Calculated properties

compound, case, functional, remark, result
aqueous reaction [PH(O)2(OCH2CH3)]⁻ + H2O → CH3CH2OH + [PH(O)2(OH)]⁻, "1 mol dm⁻³ in pure water, undissociated forms, no explicit solvent", LC-ωPBE-D3(BJ)/SMD//B3LYP-D4, checked against only a few measurements, reaction Gibbs energy Δ_rG at 25 °C -3.6 kJ/mol
process H2O + Si(OH)(NHSiH3)3 → SiH3(NH2) + Si(OH)2(NHSiH3)2 in the aqueous phase, "1 mol dm⁻³ in pure water, undissociated forms, no explicit solvent", PBE0-D3(BJ)/SMD//B3LYP-D4, checked against only a few measurements, reaction Gibbs energy Δ_rG at 25 °C -31.5 kJ/mol
formation of GaF(OH)2(H2O) and Zn(OH)2(H2O)2 from HF and Zn(OH)(OGa(OH)2(H2O))(H2O)2 in aqueous solution, "1 mol dm⁻³ in pure water, undissociated forms, no explicit solvent", ωB97M-V/SMD//B3LYP-D4, checked against only a few measurements; the continuum hydrates HF too weakly, reaction Gibbs energy Δ_rG at 25 °C 22.8 kJ/mol; reaction electronic energy 54.6 kJ/mol
process H2O2 + Si(OH)3(SiH3) → Si(OH)3(OOH) + SiH4 in the aqueous phase, "1 mol dm⁻³ in pure water, undissociated forms, no explicit solvent", PBE0-D3(BJ)/SMD//B3LYP-D4, checked against only a few measurements, reaction Gibbs energy Δ_rG at 25 °C -84.8 kJ/mol